Within EAM (force field), PtCo₄Fe₃ (Cmmm, orthorhombic) (-1.2% uniaxial strain along [001]) (remark: doubtful: it relaxed to a cell whose proportions differ from the given one's by over 8%) is found to have a cell volume per atom of 11.3 Å³/atom.